Li₄Ti₃O₈ (C2) / r2SCAN+U / net spin moment: 0.0 μ_B/atom
Mn₂RuSi (F-43m) / r²SCAN / formation energy per atom: -0.4 eV/atom
Ca₄YO(BO₃)₃ (Cm) / r²SCAN / V/N: 12 Å³ per atom
KWF₇ (R3) / r2SCAN+U / net spin moment: 0.0 μ_B/atom
Ba2TeCl3 (P1) / HSE06 / calculated electronic band gap: 2.3 eV
CdHfO3 (R3c) / r²SCAN / ρ_calc: 8.82 g/cm^3 / E_coh per atom: 5.96 eV/atom
Ba₂Cu₄O₅Br₂ (I4/m) / r2SCAN+rVV10 / net spin moment: 0.0 μ_B/atom
defect chalcopyrite HgAl2Se4 (I-4) / HSEsol / calculated electronic band gap: 2.4 eV